DFT results

crystal & system & theory & intrinsic atomic orbital partial charge on strontium [e] & summed intrinsic-atomic-orbital charge over the 1-hydroxyethane-1,1-diphosphonate ligand [e] & IAO charge per coordinated H2O (avg.) [e] & most positive IAO partial charge among the hydrogen atoms [e] \\
\hline
monocation [Sr(C2H7O7P2)(H2O)7]⁺ in water solution & capped square antiprismatic, singlet, ligand bound by 2 phosphoryl O, protonated at alcohol O and phosphoryl O ×3; ligand, in any protonation state: 1-hydroxyethane-1,1-diphosphonate & ωB97M-V/SMD//B3LYP-D4 with no outer waters & 1.77 & -0.80 & 0.00 & 0.448 \\